HSE gives Al vacancy in Ag2Al2Te3Se (C2) a transition level above valence band (-2/-3) of 1.32 eV and a transition level below conduction band (-2/-3) of 0.75 eV.
r2SCAN+rVV10 gives a substitutionally disordered alloy of HgMgS (89.1% Hg) (F4̄3m) a volume of 25 Å³ per atom.
r2SCAN+rVV10 predicts that orthorhombic MnF₅ (Pnma) has an energy of formation of -2.2 eV per atom.
HSE predicts that a missing Se atom in tetragonal Cd₂SeS (P4̄m2) (remark: further charges may be stable) has a transition level above valence band (+2/0) of 1.17 eV and a transition level below conduction band (+2/0) of 0.59 eV.